First-principles data

hR24-tungsten triboride was studied in r2SCAN meta-GGA, where its density of states at the Fermi level equals 0.088 per eV per atom.
K3Li2VF8 (P-3m1) was studied in r2SCAN+U, where its me* (∥ ab) equals 20 m_e.
Y4Sb3S (Cmmm, no. 65) was studied in r2SCAN+rVV10, where its bulk modulus B0 equals 71 GPa.
LaMg10Pd2 (Fmmm) was studied in r2SCAN meta-GGA, where its orbital-resolved DOS at EF for La 5d (eV⁻¹ per La atom) equals 1.79, its orbital-resolved DOS at EF for La 4f (eV⁻¹ per La atom) equals 0.10 and its orbital-resolved DOS at EF for Pd 4d (eV⁻¹ per Pd atom) equals 0.15.
Hf6Co5Cu (Immm) was studied in r2SCAN meta-GGA, where its volume magnetization μ0M equals 0.25 T and its degree of spin polarisation at the Fermi energy equals 42 %.
Within HSE06 hybrid DFT, Ag2PdF8 (C2/m, no. 12) is found to have a computed smallest direct gap of 2.43 eV.
Within r2SCAN shifted to the HSE06 gap, Tl2AgNp3O12 (R-3m, no. 166) is found to have a RI at 589 nm (polarization ⊥ c) of 2.54 and a RI at 589 nm (along c) of 2.40.
MoNi3Pt3 (P6_3/m, no. 176) was studied in r2SCAN meta-GGA, where its formation energy per atom equals -0.1 eV atom⁻¹.